Compound  Space group  Theory  Result
GeSSe  C2/m  PET-MAD-S 1.6+D3(BJ) (machine-learned potential)  volume 21.2 Å³ per atom
Sr3Zr3In2C2  P-4m2  rev-vdW-DF2  calculated band-gap energy 0.00 eV